a collision-limit estimate on ωB97M-V//PBE0-D3(BJ) predicts that the gas-phase reaction IrCl2 → IrCl + Cl (remark: not checked against measurements; spin-orbit coupling is treated only roughly) has a log10 k∞ (s⁻¹), upper bound, 200 °C of -26.6, a log10 k∞ (s⁻¹), upper bound, 300 °C of -19.0 and a log10 k∞ (s⁻¹), upper bound, 400 °C of -13.7.
rev-vdW-DF2 on r²SCAN+rVV10 geometries predicts that the reaction Ga-O + H2O → Ga-OH + H-O of one molecule with one Ga-O bond in a-Ga2O3 (for one representative 1.84 Å Ga–O bond, attacked Ga coordinated by 5 O, leaving O by 3 Ga, at 99° and 129° to the breaking bond) (remark: barely checked against measurements; a learned potential made the glass; other bonds change too; probably about 0.2 eV too low, to judge by coupled cluster on molecules; the search is unsure in glasses with a metal; the attacked bond doesn't fully break) has a transition-state energy relative to the gas-phase molecule and pristine glass of 1.24 eV.
LAK on r²SCAN geometries gives an O atom (bonded to 3 Zn; to 1 Ga and 2 Zn without the defect; 2.70 Å from the defect) at an O vacancy (charge +2; the missing O was bonded to 1 In, 1 Ga and 1 Zn; nearest metals In at 2.2 Å, Ga at 2.5 Å, Zn at 2.7 Å, Zn at 3.0 Å and Ga at 3.8 Å) in amorphous phase of In-Ga-Zn-O with 1:3:2 cation stoichiometry (remark: such values missed their lab check; a learned potential made the glass; includes a lasting rearrangement of the glass) a C_Q (e²qQ/h) of ¹⁷O of 5.30 MHz.
r²SCAN+rVV10 gives Al:Hf0.5Zr0.5O2 in the antipolar Pbca phase, 6.25 cation% Al, with compensating V_O on 1.56% of O sites (polar-phase (001) in-plane lattice, ε∥ = -2%, this phase in its lowest-energy epitaxial orientation, single quasirandom Hf15Zr15Al2O63 supercell) a mean Bader charge on Al atoms of 2.59 e, a mean Bader charge on Hf atoms of 2.73 e, a mean Bader charge on Zr atoms of 2.68 e and a mean Bader charge on O atoms of -1.37 e.
scalar-relativistic r²SCAN gives a pair of neutral Ga and Mo atoms in vacuum (lowest electronic state found, classical scattering, repulsive part of the potential, vs. center-of-mass energy) (remark: not checked against measurements) a momentum-transfer cross section at 100 eV of 4.27 Å², a momentum-transfer cross section at 300 eV of 2.64 Å², a momentum-transfer cross section at 1000 eV of 1.43 Å² and a momentum-transfer cross section at 3000 eV of 0.777 Å².
ωB97M-V/SMD//B3LYP-D4 with 12 explicit outer waters plus a DLPNO-CCSD(T) correction found without them gives the aqueous equilibrium [MoO2(C2H4NO2)(C2H5NO2)(OH)] ⇌ [MoO3(C2H4NO2)(C2H5NO2)]⁻ + H⁺ (ligand, in any protonation state: glycinate) (remark: the same calculation in ωB97M-V/SMD missed its lab check; the method's mean absolute error on like measurements is 1.9 log units) an acid dissociation constant (pKa) at 25 °C of 1.9.
PBE0-D3(BJ)//ωB97X-D3(BJ) gives the polar dissociation of an isolated ZrF(OH)2 molecule to Zr(OH)2⁺ and F⁻ by electron impact (remark: not checked against measurements) a minimum energy thermochemically required for the reaction at 0 K of 9.71 eV.
PBE0-D3(BJ)//ωB97X-D3(BJ) gives the gas-phase ion-pair formation e⁻ + Co(MeCp)H → CoH⁺ + MeCp⁻ + e⁻ (remark: not checked against measurements) a minimum energy thermochemically required for the reaction at 0 K of 9.58 eV.
scalar-relativistic r²SCAN gives a pair of neutral Cr and Br atoms in vacuum (unrestricted formalism, lowest electronic state obtained) a N↑ − N↓ at 0.25 Å separation of 1, a N↑ − N↓ at 0.3 Å separation of 3, a N↑ − N↓ at 0.35 Å separation of 1, a N↑ − N↓ at 0.4 Å separation of 1, a N↑ − N↓ at 0.45 Å separation of 1 and a N↑ − N↓ at 0.5 Å separation of 1.
RPBE//rev-vdW-DF2 gives the surface reaction NH3_ads → NH2_ads + H_ads on Mo(110) with 2.9 × 10¹⁴ cm⁻² of preadsorbed (CH3)3CN (A = 1.75 nm²) (remark: the clean surface's cell may differ in width) a ΔΔE_TS (covered − clean, each vs. gas phase) of 0.39 eV.
HSE06 on r²SCAN geometries gives the 96 O atoms in amorphous InGaZnO4 of low density (4.75 g/cm³) (defect-free, quenched sample 3) (remark: such values missed their lab check; a learned potential made the glass) a mean absolute C_Q(¹⁷O) (all sites) of 4.53 MHz, a site-averaged magnitude of the ¹⁷O NMR quadrupolar coupling C_Q (70 sites with 3 metal atoms in the first coordination shell) of 5.13 MHz and a site-averaged magnitude of the ¹⁷O NMR quadrupolar coupling C_Q (26 sites with 4 metal atoms in the first coordination shell) of 2.93 MHz.
r2SCAN meta-GGA gives an O vacancy near the interface of amorphous Al2O3 on amorphous In3GaZn2O8 (3.2 Å into the amorphous Al2O3 from interface 2, at a site bonded to 3 Al, Fermi level at the VBM of amorphous In3GaZn2O8, against O2 molecules) (remark: one site in one model; a nearby site is lower; a lower state of another sort isn't counted; not converged with the cell's size; a lower structure may be missing; not checked against measurements) a ΔHf (q = +2) of 1.48 eV.